Calculated properties

compound & system & functional & remark & ns(defect) − ns(no defect) within the same atom's sphere \\
\hline
In-Ga-Zn oxide (amorphous, 3:2:1 metal atomic ratio) & In atom (with a share of the trapped electrons; neighbours O at 2.13, 2.14, 2.35, 2.37 and 2.48 Å; nearest metal In at 2.98 Å; 5.54 Å from the defect) at interstitial H (charge -1; as a hydroxyl; nearest metals Ga at 2.5 Å, Ga at 2.6 Å, Ga at 2.6 Å, In at 2.8 Å and In at 2.8 Å) & DFT (r2SCAN) & a learned potential made the glass; it may ionize in a larger cell; metals trap two of the electrons, and in HSE06 such forms are almost never as stable as charge +1; includes a lasting rearrangement of the glass & 0.08 \\
amorphous GaZnO_x (Ga/Zn = 1/1) & Zn atom (with a share of the trapped electrons; neighbours O at 1.85 and 2.19 Å; nearest metal Ga at 2.41 Å; 3.82 Å from the defect) at interstitial H (charge -1; as a hydroxyl; nearest metals Zn at 2.4 Å, Ga at 2.5 Å, Ga at 2.6 Å, Zn at 2.7 Å and Ga at 3.0 Å) & DFT (r2SCAN) & a learned potential made the glass; metals trap two of the electrons; includes a lasting rearrangement of the glass & 0.10 \\
amorphous InGaO_x (In/Ga = 1/2) & Ga atom (with a share of the trapped electrons; neighbours O at 1.90, 1.90 and 1.91 Å; nearest metal Ga at 2.39 Å; 2.25 Å from the defect) at an O vacancy holding one H (charge -1; as H on metal; the missing O was bonded to 3 Ga; nearest metals Ga at 1.9 Å, Ga at 2.2 Å, Ga at 2.5 Å, Ga at 2.5 Å and Ga at 2.9 Å) & DFT (r2SCAN) & a learned potential made the glass; metals trap two of the electrons, and in HSE06 such forms are almost never as stable as charge +1; includes a lasting rearrangement of the glass & 0.13 \\